Within PBEsol on r2SCAN+rVV10 geometries, a shorted metal-ferroelectric-metal structure of Pca2_1 Hf0.5Zr0.5O2(001) with Mo(110) as top and bottom electrodes (8 cation planes thick, ordered alloy, bcc Mo strained to fit the film, abrupt single-domain model, polarization counted from cubic fluorite, with 1/2 O added and 1/2 H added for each outermost cation at its top interface) (remark: not checked against measurements; such voltages were far off in lab checks, mostly with the wrong sign) is found to have a built-in voltage (top electron barrier minus bottom, at zero displacement field) of 0.13 V.
a shorted metal-ferroelectric-metal structure of Pca2_1 Hf0.5Zr0.5O2(001) with W(110) as top and bottom electrodes (8 cation planes thick, ordered alloy, bcc W strained to fit the film, abrupt single-domain model, polarization counted from cubic fluorite, with 1 O removed for each outermost cation at its top interface) was studied in r2SCAN+rVV10 (remark: not checked against measurements; such voltages were far off in lab checks, mostly with the wrong sign), where its built-in voltage (top electron barrier minus bottom, at zero displacement field) equals -0.70 V.
a shorted capacitor of tetragonal (P4mm) PbTiO3 (001) between Pt(001) electrodes (17 cation planes thick, ending in PbO, fcc Pt strained to fit the film, abrupt single-domain model, with Sr in place of all the outermost cations at its top interface) was studied in TASK on r2SCAN+rVV10 geometries (remark: not checked against measurements; carriers spilled into the film in r2SCAN+rVV10, so barriers and fields reflect a pinned band edge, not the interface; such voltages were far off in lab checks, mostly with the wrong sign), where its built-in voltage (top electron barrier minus bottom, at zero displacement field) equals -0.56 V.
a shorted capacitor of polar (Pca21) Hf0.5Zr0.5O2 (111) between Ru(0001) electrodes (6 cation planes thick, ordered alloy, hcp Ru strained to fit the film, abrupt single-domain model, polarization counted from cubic fluorite, with 1/2 O added for each outermost cation at its top interface) was studied in TASK on r2SCAN+rVV10 geometries (remark: not checked against measurements; such voltages were far off in lab checks, mostly with the wrong sign), where its built-in voltage (top electron barrier minus bottom, at zero displacement field) equals 0.44 V.